LAK predicts that indium antimonide (InSb) has a longitudinal speed of sound of 3.58 km/s, a transverse speed of sound of 2.06 km/s and a Debye temperature of 201 K. When InSb (F-43m) is measured, the longitudinal speed of sound is 3.7 km/s, the transverse speed of sound is 1.91 km/s (293 K) and the Debye temperature is 208 K (from elastic constants).
revPBE+D3 predicts that BaV6O11 in P63/mmc has an isotropic shear modulus of 93.4 GPa, an isotropic Young's modulus of 242 GPa, an isotropic Poisson's ratio of 0.294, an elastic constant C11 of 344 GPa, an elastic constant C12 of 155 GPa and an elastic constant C13 of 123 GPa.